Calculated properties

Pt<sub>5</sub>AlGe (P4/mmm, tetragonal), at the lattice parameters of Pt<sub>5</sub>InGe | PET-OMAD-S (machine-learned potential) | elastic constant C44: 74.25 GPa | Poisson's ratio (Hill average): 0.331 | longitudinal speed of sound in a polycrystal: 3.958 km/s | transverse speed of sound in a polycrystal: 1.989 km/s | elastic Debye temperature: 263.1 K
AlRuNi2C (P4/mmm) | MACE-MPA-0 (machine-learned potential) | elastic constant C44: 53.50 GPa | Poisson's ratio (Hill average): 0.328 | longitudinal speed of sound in a polycrystal: 6.172 km/s | transverse speed of sound in a polycrystal: 3.126 km/s | elastic Debye temperature: 463.0 K
ordered AgBr<sub>0.5</sub>I<sub>0.5</sub> (P4/mmm, tetragonal) | PET-OMat-S (machine-learned potential) | elastic constant C44: 9.23 GPa | Poisson's ratio (Hill average): 0.367 | longitudinal speed of sound in a polycrystal: 2.727 km/s | transverse speed of sound in a polycrystal: 1.250 km/s | elastic Debye temperature: 139.7 K
GaAs (gallium monoarsenide) (P6<sub>3</sub>/mmc, hexagonal) | GFN1-xTB (tight binding) | elastic constant C44: 15.96 GPa | Poisson's ratio (Hill average): 0.377 | longitudinal speed of sound in a polycrystal: 3.823 km/s | transverse speed of sound in a polycrystal: 1.698 km/s | elastic Debye temperature: 210.9 K [measured: GaAs (F-43m): longitudinal speed of sound = 5.12 km/s, transverse speed of sound = 3.35 km/s (300 K), Debye temperature = 344 K (0 K); GaAs (sphalerite, F-43m): Poisson's ratio = 0.29]
ordered Ba<sub>0.5</sub>Ca<sub>0.5</sub>Y<sub>2</sub>O<sub>4</sub> (F-43m, cubic) | DFT-r2SCAN | elastic constant C44: 51.32 GPa | Poisson's ratio (Hill average): 0.346 | longitudinal speed of sound in a polycrystal: 5.994 km/s | transverse speed of sound in a polycrystal: 2.909 km/s | elastic Debye temperature: 380.2 K
Pb<sub>2</sub>Lu<sub>2</sub>O<sub>5</sub> (P4/mmm, tetragonal), at the lattice parameters of Ba<sub>2</sub>Lu<sub>2</sub>O<sub>5</sub> | SOGGA | elastic constant C44: 21.76 GPa
Zr3FeSe6 (R-3) | PET-OMat-S (machine-learned potential) | elastic constant C44: 34.00 GPa | Poisson's ratio (Hill average): 0.225 | longitudinal speed of sound in a polycrystal: 4.193 km/s | transverse speed of sound in a polycrystal: 2.498 km/s | elastic Debye temperature: 290.8 K
Ti<sub>5</sub>CuAl<sub>4</sub> (P4/mmm, tetragonal) | EAM (force field) | elastic constant C44: 33.73 GPa | Poisson's ratio (Hill average): 0.349 | longitudinal speed of sound in a polycrystal: 5.236 km/s | transverse speed of sound in a polycrystal: 2.522 km/s | elastic Debye temperature: 329.4 K
GaCu<sub>2</sub>Ag (P4/mmm, tetragonal) | DFT-HSE06 | elastic constant C44: 74.50 GPa
Cd<sub>5</sub>Zn<sub>2</sub>Se<sub>7</sub> (R3m, rhombohedral) | Stillinger-Weber (force field) | elastic constant C44: 25.53 GPa | Poisson's ratio (Hill average): 0.276 | longitudinal speed of sound in a polycrystal: 4.153 km/s | transverse speed of sound in a polycrystal: 2.310 km/s | elastic Debye temperature: 258.1 K
AgLiAl2Te4 (I-4) | PET-OMat-S (machine-learned potential) | elastic constant C44: 20.57 GPa | Poisson's ratio (Hill average): 0.311 | longitudinal speed of sound in a polycrystal: 3.432 km/s | transverse speed of sound in a polycrystal: 1.796 km/s | elastic Debye temperature: 190.4 K
HfMnIr<sub>2</sub> (Fm-3m, cubic) | DFT-HSE06 | elastic constant C44: 134.5 GPa | largest spin moment on one atom: 4.353 μB | Poisson's ratio (Hill average): 0.321 | longitudinal speed of sound in a polycrystal: 4.568 km/s | transverse speed of sound in a polycrystal: 2.345 km/s | elastic Debye temperature: 310.8 K
Cd3Hg2Zn3S8 (P3m1) | PET-MAD-S 1.6+D3(BJ) (machine-learned potential) | elastic constant C44: 15.45 GPa | Poisson's ratio (Hill average): 0.371 | longitudinal speed of sound in a polycrystal: 4.068 km/s | transverse speed of sound in a polycrystal: 1.843 km/s | elastic Debye temperature: 217.8 K
L12 VRh<sub>3</sub> | DFT-PBEsol | elastic constant C44: 220.2 GPa | Poisson's ratio (Hill average): 0.245 | longitudinal speed of sound in a polycrystal: 6.810 km/s | transverse speed of sound in a polycrystal: 3.956 km/s | elastic Debye temperature: 552.4 K
Ti4AlGeC2 (P-6m2) | PET-OMat-S (machine-learned potential) | elastic constant C44: 110.3 GPa | Poisson's ratio (Hill average): 0.196 | longitudinal speed of sound in a polycrystal: 7.786 km/s | transverse speed of sound in a polycrystal: 4.787 km/s | elastic Debye temperature: 656.9 K
NaAuSe (P63/mmc) | DFT-PBEsol | elastic constant C44: 8.21 GPa | Poisson's ratio (Hill average): 0.375 | longitudinal speed of sound in a polycrystal: 2.789 km/s | transverse speed of sound in a polycrystal: 1.248 km/s | elastic Debye temperature: 148.3 K
DyCuNiGe<sub>2</sub> (I-4m2, tetragonal) | MACE-MPA-0 (machine-learned potential) | elastic constant C44: 56.59 GPa | Poisson's ratio (Hill average): 0.310 | longitudinal speed of sound in a polycrystal: 4.535 km/s | transverse speed of sound in a polycrystal: 2.381 km/s | elastic Debye temperature: 311.2 K
CrAlF6 (R-3) | DFT-PBEsol | elastic constant C44: 73.90 GPa | largest spin moment on one atom: 2.793 μB | magnetocrystalline anisotropy (positive for an easy axis): -0.002 meV/atom | magnetocrystalline anisotropy per volume (positive for an easy axis): -0.024 MJ/m³ | orbital moment of the most magnetic element: -0.039 μB | Poisson's ratio (Hill average): 0.047
Ca<sub>7</sub>Sb<sub>3</sub>O<sub>2</sub> (I4/mmm, tetragonal), at the lattice parameters of Ca<sub>7</sub>Bi<sub>3</sub>O<sub>2</sub> | MACE-MPA-0 (machine-learned potential) | elastic constant C44: 27.91 GPa | Poisson's ratio (Hill average): 0.208 | longitudinal speed of sound in a polycrystal: 4.571 km/s | transverse speed of sound in a polycrystal: 2.774 km/s | elastic Debye temperature: 307.3 K
MgAl<sub>2</sub>PbO<sub>6</sub> (R3, rhombohedral), at the lattice parameters of MgAl<sub>2</sub>GeO<sub>6</sub> | MACE-MPA-0 (machine-learned potential) | elastic constant C44: 108.5 GPa | Poisson's ratio (Hill average): 0.320 | longitudinal speed of sound in a polycrystal: 7.752 km/s | transverse speed of sound in a polycrystal: 3.988 km/s | elastic Debye temperature: 631.5 K
ScNi<sub>2</sub>B<sub>2</sub>C (scandium nickel borocarbide) (I4/mmm, tetragonal) | PET-OMat-S (machine-learned potential) | elastic constant C44: 47.88 GPa | highest zone-centre vibration of the computed cell: 1326 cm⁻¹ | Poisson's ratio (Hill average): 0.334 | longitudinal speed of sound in a polycrystal: 7.311 km/s | transverse speed of sound in a polycrystal: 3.650 km/s | elastic Debye temperature: 563.2 K
WCr<sub>4</sub>Mo<sub>2</sub> (R-3m, rhombohedral) | MACE-MPA-0 (machine-learned potential) | elastic constant C44: 128.6 GPa | Poisson's ratio (Hill average): 0.329 | longitudinal speed of sound in a polycrystal: 6.540 km/s | transverse speed of sound in a polycrystal: 3.304 km/s | elastic Debye temperature: 461.5 K
MoRu<sub>5</sub>CoAl<sub>5</sub> (I-4m2, tetragonal) | PET-OMat-S (machine-learned potential) | elastic constant C44: 105.1 GPa | Poisson's ratio (Hill average): 0.283 | longitudinal speed of sound in a polycrystal: 6.572 km/s | transverse speed of sound in a polycrystal: 3.616 km/s | elastic Debye temperature: 503.9 K
Mg<sub>3</sub>Sc<sub>4</sub>Al (P4/mmm, tetragonal) | SevenNet-0 (machine-learned potential) | elastic constant C44: 31.85 GPa | Poisson's ratio (Hill average): 0.366 | longitudinal speed of sound in a polycrystal: 5.486 km/s | transverse speed of sound in a polycrystal: 2.520 km/s | elastic Debye temperature: 299.8 K
Rb<sub>3</sub>VSeTe<sub>3</sub> (R3m, rhombohedral) | DFT-r2SCAN | elastic constant C44: 5.08 GPa
Fe<sub>8</sub>CoNi (P3m1, trigonal) | PET-OMat-S (machine-learned potential) | elastic constant C44: 98.34 GPa | Poisson's ratio (Hill average): 0.154 | longitudinal speed of sound in a polycrystal: 5.655 km/s | transverse speed of sound in a polycrystal: 3.616 km/s | elastic Debye temperature: 542.3 K
RbNa2AgO2 (I4/mmm) | MACE-MPA-0 (machine-learned potential) | elastic constant C44: 2.43 GPa | Poisson's ratio (Hill average): 0.376
Sn<sub>3</sub>FeNi<sub>12</sub> (P4/mmm, tetragonal) | MACE-MPA-0 (machine-learned potential) | elastic constant C44: 107.9 GPa | Poisson's ratio (Hill average): 0.298 | longitudinal speed of sound in a polycrystal: 5.554 km/s | transverse speed of sound in a polycrystal: 2.978 km/s | elastic Debye temperature: 427.5 K
Ga<sub>2</sub>In<sub>4</sub>As<sub>3</sub>Sb<sub>3</sub> (P3m1, trigonal) | DFT-r2SCAN | elastic constant C44: 23.88 GPa | Poisson's ratio (Hill average): 0.271 | Vickers hardness (empirical estimate): 4.101 GPa | longitudinal speed of sound in a polycrystal: 3.973 km/s | transverse speed of sound in a polycrystal: 2.225 km/s | elastic Debye temperature: 237.3 K
V2ZrCo3 (P4/mmm) | MACE-MPA-0 (machine-learned potential) | elastic constant C44: 45.60 GPa | Poisson's ratio (Hill average): 0.406
RbFeF<sub>6</sub> (R-3, rhombohedral), at the lattice parameters of KFeF<sub>6</sub> | DFT-r2SCAN | elastic constant C44: 6.35 GPa | largest spin moment on one atom: 2.495 μB | Poisson's ratio (Hill average): 0.328 | longitudinal speed of sound in a polycrystal: 3.761 km/s | transverse speed of sound in a polycrystal: 1.902 km/s | elastic Debye temperature: 267.4 K
LaCuPO (R-3m, rhombohedral) | MACE-MPA-0 (machine-learned potential) | elastic constant C44: 46.12 GPa | Poisson's ratio (Hill average): 0.316 | longitudinal speed of sound in a polycrystal: 5.459 km/s | transverse speed of sound in a polycrystal: 2.829 km/s | elastic Debye temperature: 363.2 K